Computed values

1. amorphous InGaZnO4 with 12.0 HBr nm⁻² adsorbed on the clean surface, 1.16 nm² surface cell: r2SCAN+rVV10 (remark: a rebuilt layer, which a real surface needn't reach; from a provisional projection; one patch of a glass that a learned potential made) mean ICOHP per Br-Zn bond, added Br with 1 Zn neighbors -2.14 eV, ⟨ICOBI⟩(Br–Zn), added Br, CN_Zn = 1 0.36